First-principles data

Calculations on β-Si3N4 [P63/m] (started as P63/m) with GFN1-xTB (tight binding) yield a calculated energy gap of 4.86 eV. In the lab, Si3N4 (amorphous) shows a band gap of 5.0 eV (stoichiometric). Calculations on CsSrBr$_3$ [Pnma] (-2.25% uniaxial strain along [010]) with DFT (PBE) yield a calculated energy gap of 4.68 eV. Calculations on ordered Ga$_{0.2}$Al$_{0.8}$Sb [Imm2] with r2SCAN meta-GGA yield a calculated energy gap of 1.27 eV. In the lab, Ga0.2Al0.8Sb (alloy, F-43m) shows a band gap of 1.49 eV (300 K, cast ingot, p-type 8.6e17 to 2.8e18 cm-3, optical). With DFT-LDA, we obtain for TaNbRu6 [P4/mmm] (-0.75% uniaxial strain along [100]) a calculated energy gap of 0.00 eV. With DFT (PBEsol), we obtain for TaTi2NbSi8 [Amm2] a calculated energy gap of 0.00 eV. Calculations on ordered Ge$_{0.5}$Si$_{0.5}$O$_2$ [Ima2] (at 3 GPa) with WC yield a calculated energy gap of 4.29 eV. With r2SCAN meta-GGA, we obtain for Al$_6$Te$_7$ [P2$_1$/m] a calculated energy gap of 0.00 eV. With DFT (PBEsol), we obtain for Al5BN6 [R3] a calculated energy gap of 4.33 eV.